DFT results

Compound & Space group & System & Functional & Result & measured \\
\hline
CdCr₂Te₄ & Fd3̄m, #227 & - & r2SCAN fit to orders, Monte Carlo & TC (energy-mapping method) 186 K & - \\
KLuSe₂ & R3̄m, #166 & - & PBE & heat of formation -1.7 eV per atom & - \\
Cs₂PbTa₂O₇ & Fmm2, #42 & - & an optimally tuned hybrid (PBE-based) & tuned fraction of short-range exact exchange 22.9 %; spatial spread of the Wannier orbital on which the hybrid functional is tuned 1.94 Å² & - \\
CaZrO3 & R-3 & - & HSE06 & calculated minimum direct energy gap 6.59 eV; density 4.37 g cm⁻³; energy above the convex hull of competing phases 7 meV/atom & CaZrO3 (perovskite type, Pnma): density 4.621 g/cm³ (X-ray cell volume) \\
YbCuSb & P6₃/mmc, #194 & - & r2SCAN & magnetic moment per atom 0.0 Bohr magnetons per atom & - \\
RaBaF₄ & R3̄m, #166 & - & HSE06 & calculated bandgap energy 8.2 eV & - \\
CdMnBr4 & R-3m & - & r2SCAN+rVV10 & calculated bandgap energy 3.0 eV & - \\
NaMgN & P2₁3, #198 & - & r2SCAN & mean atomic volume 14 Å³ per atom & - \\
SrHf₃O₄N₂ & P1, #1 & - & HSE06 & calculated minimum direct energy gap 5.00 eV & - \\
Tl2ReBr6 & I4/m & - & r2SCAN+rVV10 & magnetic moment per atom 0.0 Bohr magnetons per atom & - \\
U2Fe3Si & P63/mmc & - & r2SCAN & mean atomic volume 15 Å³ per atom & - \\
Sc₄Ni₃Be₃Si₂ & Amm2, #38 & - & PBE & density 4.47 g cm⁻³; energy above the convex hull of competing phases 43 meV/atom; atomization energy per atom 4.81 eV per atom; N(EF) 0.58 per eV per atom & - \\
K₂Al₂Sb₂O₇ & P3̄m1, #164 & - & r2SCAN & shear modulus 27 GPa; E 68 GPa & - \\
RbSnBr₃ & R3c, #161 & - & r2SCAN+rVV10 & magnetic moment per atom 0.0 Bohr magnetons per atom & - \\
EuAuBi & P6₃mc, #186 & - & r2SCAN & heat of formation -0.8 eV per atom & - \\
Mn₄Ni₃Cu₃Al₂ & P6̄m2, #187 & - & r2SCAN & maximum magnetic moment on an individual atom 4.03 μB; magnetization 0.00 T; magnitude of the spin polarization at the Fermi level 0.0 %; FM stabilisation energy against the most favourable competing order -87 meV per magnetic atom & - \\
VTcBr₂Cl₄ & C2, #5 & - & r2SCAN+U+rVV10 & density 3.83 g cm⁻³ & - \\
ZrMn4As2 & P42/mnm & - & PBEsol & magnetic moment per atom 0.0 Bohr magnetons per atom & - \\
Nb₃O₂ & P4/mmm, #123 & - & r2SCAN & mean atomic volume 15 Å³ per atom & - \\
Hg4SeF2 & Fmm2 & start: r²SCAN & G0W0 from r2SCAN & G0W0-corrected r2SCAN minimum direct band gap 2.04 eV; lowest direct bandgap relative to the fundamental bandgap (one-shot GW from r2SCAN) 0.10 eV & - \\
SrLa₂Cu₂O₆ & I4/mmm, #139 & - & r2SCAN & magnetic moment per atom 0.0 Bohr magnetons per atom & - \\
FeNi & P4/nmm, #129 & - & r2SCAN & density 8.42 g cm⁻³; energy above the convex hull of competing phases 78 meV/atom; atomization energy per atom 4.69 eV per atom; N(EF) 0.77 per eV per atom & FeNi (tetrataenite, P4/mmm): density 8.28 g/cm³ \\
Ca₃LaSbTe₃ & P4/mmm, #123 & - & HSE06, on r2SCAN's cells & dE_g/dP (HSE06) -75.9 meV per GPa; V(dE_g/dV) from HSE06 3.32 eV & - \\
La2HfO5 & Cmcm & - & PBE & density 7.46 g cm⁻³; atomization energy per atom 7.06 eV per atom & - \\
YReSi & Pnma, #62 & - & r2SCAN & heat of formation -0.6 eV per atom & - \\
RbHg2Br5 & P21/m & - & r2SCAN+rVV10 & magnetic moment per atom 0.0 Bohr magnetons per atom & - \\
AlPO₄ & I4̄, #82 & temperature: 1200 & PET-MAD & mean αL (300–1200 K) from uMLIP molecular dynamics 3.1 10⁻⁶/K & - \\
ZrSe₄ & Cmmm, #65 & - & HSE06+D3 & heat of formation -0.5 eV per atom & - \\
Mg₃CrS₄ & I4/mcm, #140 & - & HSE06 & calculated bandgap energy 2.1 eV & - \\
Rb2LiScP2 & Ibam & - & HSEsol & calculated bandgap energy 2.0 eV & - \\
Os₇ZnB₂ & P3̄m1, #164 & - & PBE & heat of formation -0.1 eV per atom & - \\
Mg₂H(BH₄)₃ & R32, #155 & - & r2SCAN, under hydrostatic pressure & bulk modulus under hydrostatic pressure 9 GPa & - \\